ordered Hf₀.₅Zr₀.₅O₂ (space group #7), antimony on the hafnium site, polar orthorhombic phase, Hf and Zr in alternate (001) planes, charge -2, spin 1/2, about C1 symmetry, nucleus: O with 2 Zr at 2.00 to 2.23 Å and 1 Hf at 2.11 Å, 2.23 Å from the atom with the most spin by PBEsol on HSE06 geometries (remark: this charge is never the stable one; a lower, rearranged state exists) => ¹⁷O isotropic hyperfine coupling constant -8.87 MHz, oxygen-17 anisotropic hyperfine constant b, defined by A∥ = a + 2b -2.98 MHz, ¹⁷O quadrupole coupling constant 1.34 MHz, spin density integrated over the atom's Voronoi cell 0.052 electrons
Sn on B's site in free-standing monolayer h-BN by r2SCAN+rVV10 (remark: such values missed their lab check) => (1−/0) charge transition level above the VBM 2.01 eV, vacuum-aligned ε(0/-1) -4.03 eV
clean Cu(111), reaction tBuCOOH → O2CtBu* + H* (by O-H scission; tBuCOOH = pivalic acid), in-plane cell area 0.88 nm² by RPBE//r2SCAN+rVV10 (remark: r2SCAN+rVV10 missed its lab check on barriers) => reaction barrier from the adsorbed state 0.96 eV, ΔETS (vs. separated reactants) 1.23 eV
Rh (space group #225), [210] tensile deformation with full transverse and shear relaxation by r²SCAN => relative change in volume ΔV/V0 under 1% tensile strain 0.5 %, relative change in volume ΔV/V0 under 2.5% tensile strain 1.2 %, relative change in volume ΔV/V0 under 5% tensile strain 2.3 %, relative change in volume ΔV/V0 under 7.5% tensile strain 3.4 %, relative change in volume ΔV/V0 under 8.8% tensile strain 3.8 %, relative change in volume ΔV/V0 under 10% tensile strain 4.1 %
(21-31) twin boundary in WC-type WC by PBEsol + Landauer transport (remark: the same calculation in r2SCAN missed its lab check on pure metals' clean boundaries) => resistance-area product 9.66 fΩ m², mean electron reflectivity 74.7 %, Landauer G/A 0.07730 ×10¹⁵ S/m²
H₂O* + F* -> HF* + OH* on Ir (111) by r2SCAN+rVV10//rev-vdW-DF2 (remark: not checked against measurements) => energy change of the surface reaction, each species adsorbed on its own 0.41 eV
oxygen interstitial (O_i) in amorphous In-Zn oxide with In:Zn = 1:1, at a site where it rests at charge 0 as a peroxide ion, with O bonded to Zn at 1.97 Å, In at 2.33 Å, In at 2.40 Å, and O bonded to In at 2.17 Å, Zn at 2.35 Å, In at 2.38 Å by HSE06 (relaxed in HSE06) (remark: a learned potential made the glass; not checked against measurements, and a related check on crystals missed; one site in one model) => (1−/0) charge transition level below the CBM 0.15 eV, (2−/1−) charge transition level below the CBM 0.81 eV, (2−/0) charge transition level above the VBM 1.53 eV, (1−/0) charge transition level above the VBM 1.86 eV, (2−/1−) charge transition level above the VBM 1.19 eV
amorphous Si₃N₄, surface groups: 4.3 NH₂/nm² + 4.3 NH/nm², inhibitor layer of butanoic acid (bound by nPrCOOH + NH2* → C4H7O2* + NH3), in-plane cell area 1.16 nm² by r2SCAN+rVV10 (remark: this method missed its lab check on layers' densities and losses; one patch of a glass that a learned potential made; the slab has a lower form) => θ_sat, until sites run out or further molecules gain over 0.6 eV less than the first 4.3 molecules per nm²
Ga,Sc-codoped m-ZrO₂ (P21/c), 3.12% Ga and 3.12% Sc per cation site, compensating V_O on 1.56% of O sites, zero stress, one Zr₃₀GaScO₆₃ special quasirandom structure (SQS) by LDA (remark: not checked against measurements) => energy relative to the polar orthorhombic Pca2_1 phase -35.6 meV per formula unit
HF-mediated Si–N bond breaking with H₃O⁺ participation in the Si(NHSiH₃)₂(NH₂)-NHSiH₃ cluster model of SiN_x in aqueous media, with 3 extra water molecules treated explicitly, 1 mol L⁻¹ preassembled etchant, via an associative pathway by r2SCAN-D4/SMD//B3LYP-D4 (remark: this method missed its lab check; probably overstates the barrier, as another protonated group would leave first; ωB97M-V's Si-N barriers are far below those from measured etch rates) => activation free energy at 25 °C (largest rise from the reactants or any earlier minimum) 33.1 kJ mol⁻¹, log10 k (Eyring, per bond, k in s⁻¹, 25 °C, 1 M preassociated etchant) 7.0
amorphous indium gallium zinc oxide with an atomic ratio of In:Ga:Zn = 1:2:1, O atom (neighbours Ga at 1.90 Å (which has 4 O), In at 2.15 Å (6 O), In at 2.25 Å (5 O)), sample 3, generated by quenching, no defect introduced, smeared by 1 eV, energy axis anchored to the peak position measured for ZnO by r2SCAN with a full core hole (remark: not checked against measurements; a learned potential made the glass) => absolute height of the 1st of 2 peaks in the oxygen K-edge absorption spectrum 1.16 Mb, O K-edge XAS peak cross-section (peak 2 of 2) 0.79 Mb
O incorporated interstitially just under the mixed Ni–Si termination of NiSi(111), axes b < a < c, the most weakly bound atom of an adsorbed layer of 5.2 O atoms/nm² (4 per cell), with the others left on the surface, most stable site 2.15 to 4.3 Å deep by rev-vdW-DF2 (remark: this method missed its lab check on pure metals; the layer reconstructs the surface, and other reconstructions may be lower) => ΔE vs. O(ads) 2.34 eV
180° domain wall on the (101̄0) plane in wurtzite AlP, zigzag 180° wall with IDB* atomic structure, -3% biaxial strain ⊥ Ps by LDA on r2SCAN+rVV10 geometries (remark: not checked against measurements) => DW energy 251 mJ/m², domain-wall motion barrier per unit wall area 516.7 mJ/m²
the gas-phase dissociative ionization e⁻ + SeH(NHMe) → SeH + NHMe⁺ (rearranged) + 2 e⁻ by PBE0-D3(BJ)//ωB97X-D3(BJ) (remark: not checked against measurements) => thermochemical threshold at 0 K 8.24 eV
amorphous ZrO2, reaction Zr-O + H2 → Zr-H + H-O of one molecule with one Zr-O bond, at one 2.12 Å bond picked as typical, with the attacked Zr bonded to 7 O, and the leaving O to 3 Zr at angles of 107° and 108° to the bond, at the transition state by r2SCAN+rVV10 (remark: a learned potential made the glass; other bonds change too; the attacked bond doesn't fully break) => imaginary vibrational frequency with the remaining glass atoms frozen 211 1/cm, internuclear distance r between the attacked zirconium and the leaving oxygen 2.32 angstrom, d(Zr–H) between the attacked atom and the attacking atom from the molecule 2.20 angstrom, distance between the molecule's attacking and transferred hydrogen atoms 1.18 angstrom, interatomic distance between the departing O and the migrating H 1.09 angstrom
non-polar orthorhombic (Pbcn) HfO2 with Zr on 75% of the cation sites, with the dopants filling adjacent cation planes in turn, normal to the polar phase's c axis, stress-free, Zr24Hf8O64 cell by r²SCAN => computed bandgap energy (counting any defect levels) 5.0 eV
cleavage of free POBr⁺ into PBr and O with the charge retained on the O fragment by ωB97M-V//ωB97X-D3(BJ) (remark: not checked against measurements; unsure, as CCSD(T) disagrees) => dissociation energy (T = 0 K) 9.64 eV
the reaction RuO2* → RuO* + O* on Ru(0001) precovered with 15.7 Si per nm², 1.02 nm² cell by r2SCAN+rVV10//rev-vdW-DF2 (remark: the same calculation in rev-vdW-DF2 missed its lab check on clean surfaces' barriers; the layer is metastable; the clean surface was searched harder than the layer; no saddle was found on the path; the top lies below the separated reactants or products) => E_top − E_top(clean surface) for the proposed reaction path, both vs. gas phase -2.08 eV
Al(CH₃)₂ClI* → Al(CH₃)ClI* + CH₃* on Al-terminated Al₃Ti(110) by harmonic transition-state theory on optB88-vdW//rev-vdW-DF2 (remark: the same calculation in rev-vdW-DF2 missed its lab check on barriers; further bonds break past the saddle) => lg(k_fwd/s⁻¹) at 200 °C 1.9, lg(k_fwd/s⁻¹) at 300 °C 3.9, lg(k_fwd/s⁻¹) at 400 °C 5.3, log10 of the reverse rate constant in s⁻¹ at 300 °C, per site at unit coverages 1.3
dissociative electron ionization of gaseous Zn(allyl) to the allyl cation, a neutral zinc atom and 2 electrons by r2SCAN-D4//ωB97X-D3(BJ) (remark: not checked against measurements) => thermochemical threshold at 0 K 8.41 eV
bilayer model 2 of a-SiO₂ on top of a-InGaZnO₄, O atom (bonded to 1 Zn at 1.86 Å and 2 Ga at 1.87 to 1.89 Å; 1.8 Å into the amorphous InGaZnO4 from the interface) in a stack by HSE06 ΔSCF (remark: atoms' shifts narrowly missed their lab check; one small model of the interface) => O 1s core-electron binding energy shift (ΔCEBE), with the a-InGaZnO₄ interior average set to zero 0.70 eV
single gas-phase pair of neutral He and Ni atoms, collision: head-on, energy: CM frame, electronic state: lowest found by scalar-relativistic CCSD(T) (remark: not checked against measurements) => minimum internuclear distance at a collision energy of 1 eV 1.499 angstrom, minimum internuclear distance at a collision energy of 10 eV 0.946 angstrom, minimum internuclear distance at a collision energy of 30 eV 0.746 angstrom, minimum internuclear distance at a collision energy of 100 eV 0.527 angstrom, minimum internuclear distance at a collision energy of 300 eV 0.3612 angstrom, minimum internuclear distance at a collision energy of 1000 eV 0.2213 angstrom
diamond cubic Si (space group #227), substitutional cerium, using elemental reference phases for the atomic chemical potentials by HSE06 (remark: a hybrid suits this metal reservoir poorly; not checked against measurements) => formation energy E_f of the defect with charge -1 for a Fermi level at the top of the valence band 2.57 eV
Si(NH₂)₂(OH)-N(SiH₃)₂ + H₃O⁺ acid hydrolysis reaction in water (Si–N cleavage, silicon nitride cluster model), 3 extra explicit H2O, [etchant] = 1 M, associative pathway by DLPNO-CCSD(T)/CBS//B3LYP-D4 plus ωB97M-V/SMD solvation (remark: this method missed its lab check; probably overstates the barrier, as another protonated group would leave first; ωB97M-V's Si-N barriers are far below those from measured etch rates) => activation free energy at 25 °C (largest rise from the reactants or any earlier minimum) 86.4 kJ mol⁻¹, per-bond log10 TST rate (rate in s⁻¹) for 1 M etchant at T = 25 °C -2.3